Computed values

Q: What does PBE+D3(BJ) give for CuAu-ordered Ga0.5Al0.5N?
A: The formation energy per atom is -0.99 eV atom⁻¹.

Q: What does r2SCAN meta-GGA give for hafnium niobium nitride (HfNb3N4) in Cm?
A: The lattice parameter a is 6.013 angstrom, the lattice parameter b is 11.10 angstrom, the cell parameter along the c axis is 3.003 angstrom, the crystallographic density D_x is 9.815 g/cc and the mean NN distance is 2.207 angstrom.

Q: What does DFT (PBE) give for cesium oxide (Cs2O) in R-3m (uniaxially strained by +3% along [1-100], zero transverse strain)?
A: The theoretical band gap is 0.46 eV.
Experimentally, Cs2O (R-3m) has a band gap of 2.0 eV (n-type).

Q: What does HSE06 hybrid DFT give for a nanosheet of W3S4Se2 (strained +3% along both in-plane axes)?
A: The theoretical band gap is 1.80 eV.

Task: estimate the r2SCAN+rVV10 result for PbCd5S2Se4 in Cm.
Answer: effective mass of electrons 0.23 mₑ

Q: What does PET-MAD-S 1.6 (machine-learned potential) give for GePb4C5 in R3m (remark: doubtful: it includes the strain energy of another functional's geometry)?
A: The formation energy per atom is 1.37 eV atom⁻¹.

Q: What does MACE-MPA-0 (machine-learned potential) give for hcp Sc (+2.25% (10-10) biaxial strain)?
A: The lowest optical phonon frequency at Γ (imaginary shown as negative) is 129.9 1/cm.

Q: What does PBE0@PBE give for a nanosheet of Sn2PtSSe5 (strained +4.5% along both in-plane axes)?
A: The theoretical direct gap E_g,dir is 2.723 eV.

Q: What does PBEsol+D3(BJ) give for kyawthuite (BiSbO4) in C2/c (shear strain of +1.2% between the [010] and [001] directions)?
A: The theoretical band gap is 2.49 eV.

Q: What does r2SCAN meta-GGA give for cobalt platinum boride (CoPtB) in Ima2?
A: The magnetic moment is 0.51 Bohr magnetons per atom.

Task: estimate the DFT (PBEsol) result for In3PAs2 in P3m1.
Answer: average volume per atom 27.1 A^3/atom

Q: What does MACE-MPA-0 (machine-learned potential) give for La2RuAlO6 in I4/m (remark: without LO-TO splitting)?
A: The maximum zone-center phonon frequency (no LO-TO splitting) is 631 1/cm.